Calculated properties

CF4 on Pt(111) by detailed balance with unit sticking on optB88-vdW//rev-vdW-DF2 (remark: the same calculation in rev-vdW-DF2 missed its lab check on binding energies) => desorption rate constant at 200 °C, log10(k/s⁻¹) 12.6, desorption rate constant at 300 °C, log10(k/s⁻¹) 12.8, desorption rate constant at 400 °C, log10(k/s⁻¹) 12.9
solid Ni(thd)2(C7H18N2) (C7H18N2 has SMILES CN(C)CCCN(C)C), molecular crystal, sp. gr. P21/c, Z_prim = 4, one ordered configuration of the disordered crystal by r²SCAN-D4//rev-vdW-DF2 (remark: the same calculation in rev-vdW-DF2 missed its lab check on differences between like compounds) => static energy of sublimation ΔE_sub, phonons and molecular vibrations excluded 130.0 kJ/mol, estimated sublimation enthalpy ΔH_sub at 298 K (static ΔE_sub − 2RT) 125.0 kJ/mol, D4 dispersion correction to the static sublimation energy 98.7 kJ/mol
aluminum nitride, N monovacancy adjacent to a C-on-N substitution (V_N–C_N), charge +1, Cs symmetry, local vibrational mode: the only one, mainly a stretch of Al-C by RPBE at r²SCAN's lattice (remark: may lie within the host's longitudinal optical band) => harmonic wavenumber ν̃ 893 cm^-1
regular C-C bond plus F near the SiO2-on-4H-SiC interface, polar faces, model 4, 1.1 Å deep in 4H-SiC, interface 1, Si-face (0001) 4H-SiC/SiO2 by HSE06 hybrid DFT (remark: one site in one model; the passivant doesn't stay bonded at the defect; the defect moves or rebonds away from this site) => closest-neighbor bond length of the F atom, to H, charge state +1 0.940 angstrom, IAO charge on the fluorine atom (q = +1) -0.50 e
gaseous Hf(NMe2)3(O2CH), name: tris(dimethylamido)(formato)hafnium by binary-encounter-Bethe (BEB) theory on Hartree-Fock orbitals with an ωB97M-V threshold (remark: not checked against measurements) => total electron ionization cross section at 8 eV 0.0522 Å², total electron ionization cross section at 10 eV 0.660 Å², total electron ionization cross section at 12 eV 1.62 Å², total electron ionization cross section at 15 eV 3.95 Å², total electron ionization cross section at 20 eV 10.1 Å², total electron ionization cross section at 30 eV 20.0 Å²
tungsten carbide (space group P-6m2, #187), vacancy-assisted Sn migration, occupying the C lattice site, associated with a missing C atom by r2SCAN meta-GGA (remark: not checked against measurements) => vacancy–solute binding energy, positive for attraction 0.45 eV
α-Al2O3 (space group R-3c), C on Al's site next to Ge on Al's site, charge 0, atom: C with 3 O at 1.50 to 1.51 Å and 1 Al at 2.10 Å, part of the defect by r²SCAN ΔSCF (remark: such values missed their lab check; less sure, as charge may have moved towards the hole) => ΔEB(C 1s) relative to C_Al (q = +1) -4.37 eV, C 1s XPS shift due to final-state effects (referenced to carbon substituting for aluminum in the +1 charge state) -0.03 eV
reaction CoCp(CO)2* → Co(CO)2* + (Cp)* on Si-terminated CoSi2(111) precovered with 6.1 Co per nm², 1.49 nm² of surface per periodic cell by harmonic transition-state theory on r²SCAN+rVV10//rev-vdW-DF2 (remark: the same calculation in rev-vdW-DF2 missed its lab check on clean surfaces' barriers; may include the slab's own magnetism; an adsorbed state may be short-lived; it may split as it lands; may be too fast, as any rise to the separated fragments isn't counted; DFT didn't follow the whole path) => log10(kf/s⁻¹) at 200 °C 10.5, log10(kf/s⁻¹) at 300 °C 11.1, log10(kf/s⁻¹) at 400 °C 11.5
a-Ga-Zn-O (cation ratio Ga:Zn = 1:2), O atom (bonded to 1 Ga and 3 Zn; 2.89 Å from the defect) at interstitial H (charge -1; as a hydroxyl; nearest metals Ga at 2.4 Å, Ga at 2.6 Å, Zn at 2.6 Å, Zn at 2.8 Å and Zn at 3.0 Å) by r2SCAN meta-GGA (remark: not checked against measurements; a learned potential made the glass; metals trap two of the electrons, and in HSE06 such forms are almost never as stable as charge +1; without the cell's charged background, about 0.2 eV higher per unit of positive charge; with the core hole its sign may differ) => O 1s binding energy shift in the initial-state approximation, relative to the O mean in the pristine film 0.47 eV, initial-state ΔBE(O 1s) vs. the same atom without the defect 0.19 eV
reaction Ru(C6H6)(tmm)* → Ru(cyclo[CCHCHCHCHCH])(tmm)* + H* on Ru(0001) precovered with 7.5 NH per nm², 1.59 nm² cell, tmm: trimethylenemethane by r²SCAN+rVV10//rev-vdW-DF2 (remark: the same calculation in rev-vdW-DF2 missed its lab check on clean surfaces' barriers; the layer has a lower arrangement that the search missed; the barrier may be too high, as the path starts above the reactants' lowest state) => forward barrier Ea,fwd, referenced to the adsorbed reactant 0.71 eV, change in apparent activation energy relative to the clean surface, both measured from the gas phase 0.78 eV
zincblende AlN containing substitutional Hf (2.08 at.%, cation basis) and C (2.08 at.%, anion basis), zero stress, one Al47HfCN47 special quasirandom structure (SQS) by DFT-LDA (remark: the same calculation in HSE06 missed its lab check) => theoretical band gap (counting any defect levels) 2.60 eV
7.6×10²⁰ cm⁻³ Zn-doped SiC (polytype 3C, F-43m, Si-site dopant fraction 1.56%), non-SOC calculation, ordered array of neutral impurities, host at its undoped r2SCAN lattice constants by r2SCAN meta-GGA (remark: not checked against measurements) => theoretical host bandgap before doping 1.720 eV
Al(CH3)3(ads) → Al(CH3)2(ads) + CH3(ads) on Cl-covered Mo(110), initial Cl coverage 5.3 atoms nm⁻², 1.12 nm² of surface per periodic cell by rev-vdW-DF2 (remark: the layer rearranges into a higher form than its reference, and a lower one may exist) => stretched Al-C bond length in the TS geometry (bond breaking) 2.66 angstrom, abs(ν_imag) at the TS, rigid slab 118 cm^-1, net adsorbate charge at the transition state from Bader analysis -0.14 e, ZPE(TS) − ZPE(reactant state) -0.01 eV
the reaction MoH2Cp2* + H* → MoHCp2* + H2* on Mo/N-terminated β-Mo2N(001) by optB88-vdW//rev-vdW-DF2 (remark: this method puts whole depositions too far uphill; an adsorbate's ring lies on the surface, and has nearly left its metal) => reaction energy with each species adsorbed separately 0.54 eV
amorphous In-Ga oxide (In:Ga = 1:2), O atom (bonded to 1 In and 3 Ga; 3.08 Å from the defect) at an O vacancy (charge 0; the missing O was bonded to 2 In and 1 Ga; nearest metals Ga at 1.5 Å, In at 1.8 Å, In at 2.3 Å, Ga at 3.4 Å and Ga at 3.4 Å) by r2SCAN meta-GGA (remark: not checked against measurements; a learned potential made the glass; with the core hole its sign may differ) => O 1s binding energy shift in the initial-state approximation, relative to the O mean in the pristine film 0.38 eV, initial-state ΔBE(O 1s) vs. the same atom without the defect 0.13 eV
amorphous In-Zn oxide (In:Zn = 1:3), Zn atom (bonded to 4 O and 1 H; to 4 O without the defect; 1.73 Å from the defect) at two interstitial H from a split H2 (charge 0; as one H on metal and a hydroxyl; the metals nearest to either H are Zn at 1.6 Å, Zn at 1.7 Å, Zn at 2.5 Å, Zn at 2.5 Å and In at 2.7 Å) by HSE06 on r²SCAN geometries (remark: such values missed their lab check; a learned potential made the glass; includes a lasting rearrangement of the glass) => ⁶⁷Zn C_Q -20.8 MHz
O-site Cl in amorphous In-Ga mixed oxide ([In]:[Ga] = 1:1), O site, original bond lengths 1.83 Å (Ga), 2.09 Å (In), 2.10 Å (In) by r2SCAN meta-GGA (remark: a learned potential made the glass; not checked against measurements; one site in one model; one of its charges may have a lower form; the ion has left its site, so it's more like an interstitial near a neutral vacancy; includes a lasting rearrangement of the glass) => (+/-) defect level below the bottom of the conduction band -0.95 eV
reaction Rh(hfac)(CO)2* → Rh(CO)2* + hfac* on Rh(211) precovered with 5.6 CH3 per nm², 1.78 nm² cell, hfac: hexafluoroacetylacetonate by harmonic transition-state theory on RPBE//rev-vdW-DF2 (remark: a lower path may have been missed; only an estimate, as no saddle converged; may be too fast, as any rise to the separated fragments isn't counted; DFT didn't follow the whole path; the reactant is unbound in this method, so this means little) => log10(kf/s⁻¹) at 200 °C 3.3, log10(kf/s⁻¹) at 300 °C 4.8, log10(kf/s⁻¹) at 400 °C 5.8
a-In-Zn-O (cation ratio In:Zn = 1:5), O atom (bonded to 2 In and 2 Zn; 3.68 Å from the defect) at an O vacancy holding one H (charge -1; as H on metal; the missing O was bonded to 1 In and 3 Zn; nearest metals Zn at 1.9 Å, Zn at 2.0 Å, Zn at 2.1 Å, In at 2.6 Å and Zn at 3.1 Å) by r2SCAN meta-GGA (remark: such values missed their lab check; a learned potential made the glass; metals trap two of the electrons, and in HSE06 such forms are almost never as stable as charge +1) => C_Q(¹⁷O) -1.92 MHz, electric field gradient asymmetry parameter 0.85
ZnInGaO4 (space group R3m), Sn on Ga's site, ordered model, charge +1, no free-carrier scattering, 1e20 defects/cm³ by HSE06 (partly with r²SCAN force constants) + T-matrix and Boltzmann transport (remark: the same calculation in r2SCAN missed its lab check on dopants that give free carriers; the defect's scattering is probably a little low; the real, disordered material conducts heat much less well) => average phonon-defect scattering rate at 0.5 THz due to force-constant changes only 0.0026 ns⁻¹, average phonon-defect scattering rate at 1 THz due to force-constant changes only 0.041 ns⁻¹
ordered GeSe0.25S0.75 (space group P-1, #2), interstitial Pd (Pd_i), ordered alloy by DD-RSH-CAM => Pd–S nearest-neighbour bond length for charge +2 2.36 angstrom, Pd–S nearest-neighbour bond length for charge +1 2.35 angstrom, Pd–S nearest-neighbour bond length for charge 0 2.29 angstrom
Cu (space group Fm-3m), free-standing 1.07 nm thick (100) film, 6 atomic layers, with 7.8 Cl atoms/nm² adsorbed in an ordered layer on the top face by r2SCAN meta-GGA => vertical distance of chlorine above the slab's uppermost atom 1.65 angstrom, shortest Cl–Cu adsorbate–substrate distance 2.44 angstrom
cobalt (space group P63/mmc, #194), surface step with line direction [-12-10] on the (10-10) plane, (30-31) vicinal slab, no reconstruction, step height 1 layer, terrace width 11.9 Å, short first interlayer spacing on the terrace, second-lowest-energy step-edge termination (PBEsol), minimum coordination number 6 at Co by LDA on rescaled PBEsol geometries (remark: such dipoles came out smaller than the few measured ones) => step dipole per period along the edge (positive values lower the work function) 0.203 D
niobium trialuminide (space group I4/mmm, #139), D0₂₂-type, tensile strain along [101] with all other stress components relaxed by DFT (PBEsol) => true axial stress σt under 15% tensile strain 21.0 GPa, true axial stress σt under 16.5% tensile strain 21.1 GPa, true axial stress σt under 17.5% tensile strain 21.0 GPa, true axial stress σt under 18.8% tensile strain 20.6 GPa, true axial stress σt under 20% tensile strain 19.8 GPa
single hydrogen atom at an oxygen vacancy site in amorphous In-Al-Zn oxide, cation ratio In:Al:Zn = 3:1:2, -1 charge state, H–Zn bond lengths 1.71 Å and 1.79 Å, shortest H···O distance 2.93 Å by r2SCAN meta-GGA (remark: a learned potential made the glass; this method's wavenumbers just missed their lab check) => highest-frequency H vibrational mode (harmonic) 1278 cm^-1, q_Bader(H) -0.48 e
amorphous In-Ga-Zn-O (In:Ga:Zn = 1:3:6), O atom (bonded to 2 Ga and 1 Zn at 1.85 to 2.12 Å), sample 8, generated by quenching, no defect introduced by r2SCAN meta-GGA (remark: such values missed their lab check; a learned potential made the glass) => C_Q(¹⁷O) 4.39 MHz, electric field gradient asymmetry parameter 0.81
CH3O* dissociating to HCHO* + H* on Al/Cu-terminated η2-CuAl(001) (b < c < a) by harmonic transition-state theory on rev-vdW-DF2 (remark: this method missed its lab check on barriers) => log10(kf/s⁻¹) at 200 °C -0.7, log10(kf/s⁻¹) at 300 °C 1.6, log10(kf/s⁻¹) at 400 °C 3.2, log₁₀(k_−1/s⁻¹), reverse step, per site with θ = 1 for each reacting adsorbate, T = 300 °C 3.9
solution-phase exchange [Ge(C2H3O2)(OH)4]⁻ + C2H4O2 ⇄ [Ge(C2H3O2)2(OH)3]⁻ + H2O (solvent: water), ligand, in any protonation state: acetate by DLPNO-CCSD(T)/CBS//B3LYP-D4 plus ωB97M-V/SMD solvation with no outer waters (remark: not checked against measurements, and ωB97M-V/SMD's mean absolute error on binding constants is 9.3 log units) => logarithm of the equilibrium constant (log_10 K) at 25 °C -0.4
amorphous Si3N4 with 4.3 F and 4.3 NH per nm², etch step (*N)3SiF + HF(g) + NH3(g) → (*N)2SiF2 + *NH + NH3(g) (HF breaking the Si-N back bond, with NH3 as the proton's relay), at the Si that starts bonded to F at 1.58, N at 1.73, N at 1.77 and N at 1.80 Å, whose 1.80 Å bond breaks, 1.16 nm² cell by r²SCAN+rVV10 (remark: one patch of a glass that a learned potential made; one site of one small amorphous model; the saddle covers only a later part of the step; the surface is metastable, as it has a lower form) => zero-point correction to the activation barrier (from the start of the path) -0.05 eV, ZPE(TS) − ZPE(separated reactants) 0.21 eV
H-terminated Ge(100)-(2×1) with one H per dimer atom, reaction Ge-H* + Ti(OiPr)4 → Ge-Ti(OiPr)3* + iPrOH (ligand exchange on a hydrogen-ended surface), cell cross-section 1.28 nm² parallel to the surface by r²SCAN+rVV10 (remark: crowded by its periodic images; the saddle may be that of another motion) => TS distance between the H and O atoms that become bonded 1.04 angstrom, TS distance between the Ti and Ge atoms that become bonded 3.71 angstrom, TS bond length of the Ge–H bond that is cleaved 2.10 angstrom, TS bond length of the Ti–O bond that is cleaved 2.00 angstrom, lower bound on ν‡ (imaginary mode, absolute value) 36 cm^-1
a-In-Ga-O (cation ratio In:Ga = 1:5), Ga atom (bonded to 4 O at 1.84 to 1.90 Å) (the higher in coupling of 2 such), sample 5, generated by quenching, no defect introduced by r2SCAN meta-GGA (remark: such values missed their lab check; a learned potential made the glass) => gallium-71 quadrupolar coupling C_Q -10.2 MHz, electric field gradient asymmetry parameter 0.71
amorphous In-Ga-Zn-O (In:Ga:Zn = 2:1:2), O atom (bonded to 1 In and 3 Zn; 2.96 Å from the defect) at two interstitial H from a split H2 (charge 0; as one H on metal and a hydroxyl; the metals nearest to either H are Zn at 1.6 Å, In at 2.7 Å, In at 2.8 Å, Zn at 2.8 Å and In at 3.1 Å) by r2SCAN meta-GGA (remark: such values missed their lab check; a learned potential made the glass; the sign means little, as η is near 1) => C_Q(¹⁷O) -3.31 MHz, electric field gradient asymmetry parameter 0.97